We ran HSE06-D3(BJ)//r²SCAN+rVV10 on the etch step (*O)3Si(OH) + HF(g) + NH3(g) → (*O)2SiF(OH) + *OH + NH3(g) (HF breaking the Si-O back bond, with NH3 as the proton's relay) on a-SiO2 (1.4 free OH nm⁻²) (initial coordination shell of the reacting Si: 4 O at 1.62, 1.63, 1.65 and 1.66 Å, scissile bond 1.66 Å, supercell area 1.45 nm²) (remark: not checked against measurements; one patch of a glass that a learned potential made; one site of one small amorphous model; the surface is metastable, as it has a lower form) and found that its energy change on co-adsorbing the two unreacted molecules (negative means bound) is -1.44 eV and its reaction energy from separated reactants to adsorbed products is -2.76 eV. When the etch step (*N)3SiF + HF(g) + HF(g) → (*N)2SiF2 + *NH + HF(g) (HF breaking the Si-N back bond, with a second HF as the proton's relay) on β-Si3N4(10-10) surface with 4.5 NH2 groups and 4.5 NH groups per nm² (lateral cell size: 1.32 nm²) is calculated with HSE06-D3(BJ)//r²SCAN+rVV10 (remark: not checked against measurements), the energy change on co-adsorbing the two unreacted molecules (negative means bound) is -0.93 eV, the ΔE_rxn with reactants and products at infinite separation is -0.30 eV and the ΔE_rxn (separated reactants → separated products, best site found) is -0.49 eV.